Computed values

Task: estimate the r2SCAN+rVV10 result for a Pca2_1 HfO2 (111) slab in vacuum (5 cation layers) (polar axis along c, each face with 4 extra O in peroxide form per 45 Å² surface cell) (remark: not checked against measurements; the relaxation didn't fully converge; without spin, though a triplet is lower in r2SCAN+rVV10).
Answer: layer-averaged bond length for cation layer 1 (layer 1 at the positive polar face) 2.124 Å, layer-averaged bond length for cation layer 2 (layer 1 at the positive polar face) 2.140 Å, layer-averaged bond length for cation layer 3 (layer 1 at the positive polar face) 2.130 Å, layer-averaged bond length for cation layer 4 (layer 1 at the positive polar face) 2.124 Å and layer-averaged bond length for cation layer 5 (layer 1 at the positive polar face) 2.126 Å

Task: estimate the r2SCAN ΔSCF on r2SCAN+rVV10 geometries result for a C atom (in C5HCuF6O2; bonded to 3 F and C; one of 2 alike) of the adsorbed product of the step O-H* + Cu(hfac)2 → O-Cu(hfac)* + Hhfac on (101) face of alpha-cristobalite SiO2 carrying 4.9 hydroxyls per square nanometre as single silanols (surface coverage 0.61 nm⁻²) (remark: its lab check passed, but had no case like this; the product may have lower forms).
Answer: C 1s binding energy (referenced to the vacuum level of the adsorbate-free surface, calibrated to one measured line) 298.52 eV

Task: estimate the r2SCAN result for an O atom (bonded to 4 In; 2.87 Å from the defect) at an O vacancy holding two H (charge 0; as two H on metals; the missing O was bonded to 3 In; nearest metals In at 2.2 Å, In at 2.3 Å, In at 2.4 Å, In at 3.2 Å and In at 3.2 Å) in amorphous In2O3 (remark: such values missed their lab check; a learned potential made the glass).
Answer: ¹⁷O NMR quadrupolar coupling parameter C_Q 1.59 MHz and η (EFG) 0.66

Q: What does r2SCAN on HSE06 geometries give for C on B's site next to interstitial H in BN [F-43m] (charge -1, spin 1/2, about Cs symmetry, nucleus: C with 1 H at 1.03 Å and 2 N at 1.44 Å, part of the defect and with the most spin) (remark: this charge is never the stable one)?
A: The N↑ − N↓ in the atom's Voronoi cell is 0.446 electrons.